Calculated properties

According to SevenNet-l3i5 (machine-learned potential), scandium incorporated on the yttrium sublattice (ScY) in InRh$_2$Y$_2$ (C2/m) (sublattice concentration 1/12) has a ΔE$_{sub}$ of 0.2 eV. According to rev-vdW-DF2, a neutral Ge interstitial in Ba2Ag4Sn3Ge (P-4m2) (30-atom cell, from the pure elements) (remark: doubtful: it includes the strain energy of another functional's geometry) has an E$_{form}$ of 1.9 eV. According to HSE06, CoV$_5$ (Cmmm) has a near-Fermi-level density of states (DOS, window half-width ≈ 0.4 eV) of 0.682 states/eV per atom. According to PET-OMat-S (machine-learned potential), Ir$_3$RuNi$_2$Ba$_3$As$_6$ (F222) has a bulk elastic modulus of 70 GPa. At the r²SCAN+rVV10 level, PbY$_7$Ca$_4$O$_{16}$ (Cm) (two dopants in close proximity) shows a calculated max. energy gap near E$_F$ of 1.807 eV and a calculated occupied-unoccupied gap of 1.807 eV. According to LDA, Br substituting for Se (site 3 of 8) in Hf2ZrSnSe8 (P3m1) (1 in 24) (remark: doubtful) has a net μ$_{spin}$ per cell of 0.006 μB and a maximum site-projected spin moment of 0.001 μB. According to r2SCAN, the (100) surface plane of AlB$_2$PAs$_2$ (Imm2) (8.8 Å thick layer) has a calculated bandgap of 0.9 eV. According to r2SCAN, InAl5Sb6 (Pm) has an a-axis lattice constant of 7.643 Å, a unit-cell edge length b of 4.417 Å, a c of 10.81 Å, a density of 4.461 g/cm^3, a mean nearest-neighbour (NN) spacing of 2.683 Å and an interaxial angle β in the conventional cell of 90.01 deg. At the r2SCAN level, the (010) surface plane of VCsO$_3$ (Pbcm) (6.1 Å thick layer) shows an E$_{surf}$ of 0.2 J/m². According to HSE12, the (001) surface plane of MoTi$_2$Ge$_6$ (C222) (6.7 Å thick layer) has a calculated bandgap of 0.0 eV. At the SCAN+rVV10 level, hafnium incorporated on the antimony sublattice (HfSb) in famatinite Cu$_3$SbS$_4$ (I$\bar{4}$2m) (sublattice concentration 1/4) shows a near-Fermi-level density of states (DOS, window half-width ≈ 0.4 eV) of 0.378 states/eV per atom. At the PET-MAD-S 1.6 (machine-learned potential) level, Zr$_2$Si (P$\bar{6}$2m) shows a bulk elastic modulus of 112 GPa. At the r2SCAN level, AlAuTe$_2$ (I$\bar{4}$2d) shows an E$_f$ of -0.4 eV atom⁻¹. According to PBEsol, selenium incorporated on the molybdenum sublattice (SeMo) in cubic MoBaO$_3$ (25% Se doping) (remark: doubtful: the average over energy may be far from the value at the Fermi level itself, and can even change the other way) has a near-Fermi-level density of states (DOS, window half-width ≈ 0.4 eV) of 0.325 states/eV per atom. At the HSEsol level, Al$_4$IrCo$_7$Ta$_4$ (Amm2) (middle dopant–dopant configuration) (remark: doubtful: it includes the strain energy of another functional's geometry) shows a pair interaction energy E$_{int}$ (negative values indicate attraction) of -0.053 eV. According to r2SCAN, the (101) surface plane of Co$_2$SrSb$_2$ (I4/mmm) (12.0 Å thick layer) has an E$_{surf}$ of 0.8 J/m². At the MGGAC level, ZnSiN2 (R3m) shows a calculated max. energy gap near E$_F$ of 1.521 eV and a calculated occupied-unoccupied gap of 1.521 eV. At the r2SCAN level, the (001) surface of ReSeTe (F-43m) (10.2 Å film) shows a mean nearest-neighbour (NN) spacing of 2.538 Å, a height difference between the highest and lowest nuclei in the film of 8.227 Å and a separation of the closest pair of atoms of 2.381 Å. At the PBEsol level, the (10-10) surface of MnFeSi (P-62m) (10.9 Å film) shows a near-Fermi-level density of states (DOS, window half-width ≈ 0.2 eV) of 0.875 states/eV per atom, a spin polarisation in the vicinity of the Fermi level of -0.80 % and a maximum site-projected spin moment of 3.151 μB. At the r²SCAN+rVV10 level, indium incorporated on the calcium sublattice (InCa) in CaB$_2$C$_2$ (I4/mcm) (sublattice concentration 1/8) shows a calculated max. energy gap near E$_F$ of 0.275 eV and a calculated occupied-unoccupied gap of 0.000 eV. At the rVV10 level, arsenic incorporated on the selenium sublattice (AsSe) (site 3 of 3) in ordered GeS$_{0.5}$Se$_{1.5}$ (Cm) (8.33% As doping) shows a net μ$_{spin}$ per cell of 1 μB and a maximum site-projected spin moment of 0.359 μB. According to r2SCAN, the (11-20) surface of TaVMoC2 (R3m) (6.0 Å film) has a near-Fermi-level density of states (DOS, window half-width ≈ 0.2 eV) of 0.658 states/eV per atom. According to HISS, the (100) surface plane of Zn$_5$Mn$_2$ (C2/c) (11.7 Å thick layer) (remark: not the ground state) has a workfunction of 4.2 eV. At the r2SCAN level, the (100) surface plane of Fe$_4$YSi$_2$ (P4$_2$/mnm) (7.0 Å thick layer) (remark: doubtful) shows a workfunction of 4.6 eV. According to r²SCAN+SOC, VIr3 (Pm-3m) has a near-Fermi-level density of states (DOS, window half-width ≈ 0.4 eV) of 0.606 states/eV per atom. According to r2SCAN, the (100) surface plane of InBa$_2$ (Pnma) (7.8 Å thick layer) has a calculated bandgap of 0.0 eV. At the r²SCAN+rVV10 level, TaPt3Ni (C2/c) shows a near-Fermi-level density of states (DOS, window half-width ≈ 0.2 eV) of 0.828 states/eV per atom. At the LDA level, the (11$\bar{2}$0) surface plane of LaSF (P$\bar{6}$m2) (12.3 Å thick layer) shows an ionisation energy of 5.4 eV. According to PBEsol, the (11$\bar{2}$0) surface plane of Sn$_2$Ir$_2$Mg (P$\bar{3}$m1) (8.9 Å thick layer) has an E$_{surf}$ of 1.2 J/m². At the MS-B86bl level, the (100) surface plane of CoScC$_2$ (P4/nmm) (15.0 Å thick layer) (remark: doubtful: it includes the strain energy of another functional's geometry) shows an E$_{surf}$ of 2.2 J/m². According to OFR2, thallium incorporated on the mercury sublattice (TlHg) in SnHgAg$_2$S$_2$Te$_2$ (C2) (sublattice concentration 1/4) (remark: doubtful: it includes the strain energy of another functional's geometry) has a ΔE$_{sub}$ of 0.2 eV. At the r2SCAN level, antimony incorporated on the tin sublattice (SbSn) (next to 2 Ge and 2 Sn) in ordered Si$_{0.5}$Ge$_{0.25}$Sn$_{0.25}$ (Pmm2) (sublattice concentration 1/8) shows a ΔE$_{sub}$ of 0.5 eV.